Simulation summary

1. orthorhombic ordered In0.5Ga0.5P [Pmn2_1, orthorhombic], neutral vacancy on the P sublattice (V_P) (next to 1 Ga and 3 In), 32-atom supercell at -2.25% (001) epitaxial strain: r²SCAN total spin moment ms of the cell 0.926 μ_B, maximum spin magnetic moment on a single atom 0.095 μ_B